r2SCAN+D4 run on (11-20)-oriented CdBaOPo surface in No. 186, 6.7 Å film (remark: doubtful: it includes the strain energy of another functional's geometry) finished: surface formation energy = 0.43 J/m²
vdW-DF2 run on (11-20)-oriented InTi4SiC2 surface in No. 187, 4.6 Å film (remark: doubtful: it includes the strain energy of another functional's geometry) finished: surface formation energy = 1.86 J/m²
r²SCAN run on potassium hexafluorobromate(V) (KBrF6) in No. 166, (11-20) facet, 3.8 Å film finished: surface formation energy = 0.11 J/m²
LDA+U run on güggenite (Cu2MgO3), (010) facet, 9.3 Å film (remark: doubtful: it includes the strain energy of another functional's geometry) finished: surface formation energy = 1.75 J/m²
r2SCAN+SOC run on Pd7BiTe2 in I4/mmm, (100) surface, 8.7 Å film (remark: doubtful: it includes the strain energy of another functional's geometry) finished: surface formation energy = 0.43 J/m²
r²SCAN run on (100)-oriented TiWHf2O8 surface in No. 35, 10.0 Å film (remark: doubtful) finished: surface formation energy = 1.22 J/m²
HISS run on (100)-oriented Ag4Au3 surface in No. 12, 12.3 Å film (remark: doubtful: it includes the strain energy of another functional's geometry) finished: surface formation energy = 1.02 J/m²
MEAM (force field) run on (110)-oriented NiCo4 surface in No. 87, 11.6 Å film finished: surface formation energy = 2.10 J/m²
HSE06 run on (010)-oriented BiCu2Ba2S5 surface in No. 12, 8.1 Å film (remark: doubtful: it includes the strain energy of another functional's geometry) finished: surface formation energy = 0.42 J/m²
r2SCAN+D3(BJ)-ATM run on (110)-oriented AgRhSr4 surface in No. 15, 14.3 Å film finished: surface formation energy = 0.54 J/m²
r²SCAN run on BaSrAg2Zn2 in P-3m1, (11-20) surface, 4.6 Å film finished: surface formation energy = 0.69 J/m²
HSE06 run on (11-20)-oriented SnZr4C2Sb surface in No. 187, 8.4 Å film (remark: doubtful: it includes the strain energy of another functional's geometry) finished: surface formation energy = 1.86 J/m²